Calculated properties

[HSE06] hafnium zirconate (Pc), tantalum incorporated on the hafnium sublattice adjacent to the hydrogen interstitial (Ta_Hf–H_i), polar orthorhombic phase, Hf and Zr in alternate (001) planes, charge -1, spin 1/2, about C1 symmetry, nucleus: Ta with 1 H at 1.82 Å and 7 O at 2.01 to 2.75 Å, part of the defect and with the most spin: site spin magnetisation (Voronoi-cell integration) = 0.667 electrons, site-projected net spin of s character (PAW sphere) = 0.111 electrons, integrated d spin density inside the atomic PAW sphere = 0.668 electrons, Nf↑ − Nf↓ in the atom's PAW sphere = 0.001 electrons
[DD-PBE0 on HSE06 geometries] elemental silicon, indium substitutional adjacent to a sulfur substitutional (In_Si–S_Si), charge 0, spin 1/2, about C3v symmetry, nucleus: Si with 3 Si at 2.34 to 2.35 Å and 1 S at 2.39 Å, with the most spin, mean of 3 alike (remark: probably depends on the cell's size): site spin magnetisation (Voronoi-cell integration) = 0.110 electrons